Computed values

Within r2SCAN+rVV10 shifted to the HSE06 gap, C12H9BrN2 in P-1, no. 2 is found to have a refractive index at 589 nm for light polarized at 35° to b of 1.84, an index of refraction at 38° to the a-axis for a wavelength of 589 nm of 2.25 and a refractive index at 589 nm at 15° to the c axis of 3.79.
Y2WRu5B2 in P4/mbm, no. 127 was studied in DFT-r2SCAN, where its interband ε_2 averaged over 800–2500 nm equals 26.
Ba5(PO4)3Cl in P6_3/m, no. 176 was studied in DFT-r2SCAN, where its valence-band hole effective mass within the ab plane equals 34 mₑ and its hole mass parallel to the c-axis equals 4.8 mₑ.
Fr2EuCl4 in I4/mmm, no. 139 was studied in r2SCAN+rVV10, where its mean net atomic charge of Fr from Bader analysis equals 0.88 e, its mean net atomic charge of Eu from Bader analysis equals 1.56 e and its mean net atomic charge of Cl from Bader analysis equals -0.83 e.